formula, space group, system, functional, result
CrGa2HgCl8, "P-1, #2", -, r2SCAN+U, ρ_calc 3.29 g/cm³; energy relative to competing phases 53 meV atom⁻¹
In2SrAs2, "P63/mmc, #194", -, r2SCAN+rVV10, ρ_calc 5.52 g/cm³; energy relative to competing phases -61 meV atom⁻¹; cohesion energy 3.47 eV/atom
WCs2S4, "Ama2, #40", -, r2SCAN+rVV10, ρ_calc 3.80 g/cm³; energy relative to competing phases 68 meV atom⁻¹; cohesion energy 4.33 eV/atom
SnRbICl2, "Pnma, #62", -, r2SCAN+rVV10, ρ_calc 3.71 g/cm³; energy relative to competing phases 41 meV atom⁻¹; cohesion energy 3.10 eV/atom
AuLaSb, "P63/mmc, #194", -, r2SCAN+rVV10, ρ_calc 9.51 g/cm³; energy relative to competing phases 2 meV atom⁻¹; cohesion energy 4.72 eV/atom; DOS at E_F 0.04 per eV per atom
RbInO2, I-42d, -, DFT-PBE, ρ_calc 4.77 g/cm³; energy relative to competing phases -26 meV atom⁻¹; cohesion energy 3.81 eV/atom
Lu3TlC, Pm-3m, -, DFT-r2SCAN, ρ_calc 11.49 g/cm³; energy relative to competing phases -176 meV atom⁻¹; cohesion energy 5.18 eV/atom; DOS at E_F 0.05 per eV per atom
PdCeSb, "P63mc, #186", -, DFT-r2SCAN, ρ_calc 8.29 g/cm³; energy relative to competing phases -91 meV atom⁻¹; cohesion energy 4.73 eV/atom; DOS at E_F 0.07 per eV per atom
ThCu2Li2S4, "R-3m, #166", -, DFT-r2SCAN, ρ_calc 4.82 g/cm³; energy relative to competing phases 136 meV atom⁻¹; cohesion energy 4.42 eV/atom
PdRe2, "P-3m1, #164", spin polarization neglected, DFT-r2SCAN, ρ_calc 17.96 g/cm³; cohesion energy 6.40 eV/atom; DOS at E_F 0.89 per eV per atom
NaFeCoAs2, P21/m, -, DFT-PBE, ρ_calc 5.11 g/cm³; energy relative to competing phases 33 meV atom⁻¹; cohesion energy 3.67 eV/atom; DOS at E_F 0.45 per eV per atom
TiCuF6, "P21/c, #14", -, r2SCAN+U, ρ_calc 3.67 g/cm³; energy relative to competing phases 101 meV atom⁻¹; DOS at E_F 0.11 per eV per atom
FeMnKAs2, "P42/mmc, #131", -, DFT-r2SCAN, ρ_calc 4.37 g/cm³; cohesion energy 3.41 eV/atom; DOS at E_F 0.144 per eV per atom
Fe2Cs6O5, "C2/m, #12", -, r2SCAN+rVV10, ρ_calc 5.06 g/cm³; energy relative to competing phases -6 meV atom⁻¹; cohesion energy 3.68 eV/atom
InNi2Zr2Sb, "P-4m2, #115", -, DFT-PBE, ρ_calc 7.66 g/cm³; energy relative to competing phases -79 meV atom⁻¹; cohesion energy 5.11 eV/atom; DOS at E_F 0.02 per eV per atom
Pt2MnSi, I4/mmm, -, DFT-r2SCAN, ρ_calc 13.71 g/cm³; energy relative to competing phases 186 meV atom⁻¹; cohesion energy 5.36 eV/atom; DOS at E_F 0.33 per eV per atom